{"compound": "HgGaAlTe4", "space_group": "#82", "method": "r²SCAN+rVV10", "calculated Eg [eV]": 1.52}
{"compound": "KCuTe2", "space_group": "P4/mbm", "method": "DFT-HSE06", "calculated Eg [eV]": 0.56}